First-principles data

Q: What does r²SCAN give for RuCo₂NiSi₈ (Cm, No. 8) (at 4 GPa)?
A: The lattice constant a is 12.64 Å, the lattice constant b is 3.752 Å, the lattice constant c is 6.614 Å, the density is 5.385 g/cm³, the mean distance to the nearest neighbour is 2.293 Å and the shortest distance from Ru to its first shell of neighbours is 2.386 Å.

Task: estimate the r²SCAN result for HfWCN (R3m, No. 160).
Answer: density of states within about 0.2 eV of the Fermi level 0.301 states/eV per atom and mean Fermi velocity 6.483 10⁵ m/s

Task: estimate the PBE result for FeCo₂Ni (P4/mmm, No. 123).
Answer: formation energy 0.0 eV per atom

Task: estimate the PBEsol result for Mn₂CoFe (P4/mmm, No. 123).
Answer: theoretical band gap 0.0 eV

Task: estimate the PET-MAD-S 1.6+D3(BJ) (machine-learned potential) result for Sb₂SSeTe (R3m, No. 160).
Answer: lowest optical phonon at the zone centre (negative if imaginary) 43.43 cm⁻¹

Q: What does PET-OMat-S (machine-learned potential) give for YInAlN₃ (P3m1, No. 156)?
A: The volume is 12 Å³ per atom.

Task: estimate the PBE result for In₂Ga₂N₃Sb (Pm, No. 6).
Answer: formation energy 0.1 eV per atom

Task: estimate the PBE result for LiSrP (P-62m, No. 189) (in the unit cell of LiBaP).
Answer: theoretical band gap 1.1 eV

Q: What does PBE+D3(BJ) give for In₂SbBr (P-6m2, No. 187) (at 1.5 GPa)?
A: The density of states within about 0.2 eV of the Fermi level is 0.329 states/eV per atom.

Q: What does PW91 give for YScInN₃ (Imm2, No. 44) (remark: doubtful)?
A: The hole mass (harmonic mean over directions) is 0.617 m_e.

Task: estimate the HSE06 result for Ba₂SnTiO₆ (P4/mmm, No. 123).
Answer: theoretical smallest direct gap 3.366 eV

Q: What does EAM (force field) give for Pt2NiAg2Cu7 (Pmmm) (at 16 GPa)?
A: The volume is 12 Å³ per atom.